{"compound": "ZnSnSb2", "space_group": "I-42d", "method": "RPBE", "remark": "doubtful: it includes the strain energy of another functional's geometry", "formation energy [eV per atom]": -0.07}
{"compound": "MgCdSi2As2P2", "space_group": "C2", "system": "1 + 1 superlattice", "method": "HSE06@PBE", "computed band gap [eV]": 1.97}
{"compound": "Sn2TeSe", "space_group": "P4/mmm", "method": "r²SCAN", "computed band gap [eV]": 0.00}
{"compound": "WS2", "system": "sheet", "method": "GGA-PBEsol", "electron affinity [eV]": 3.77}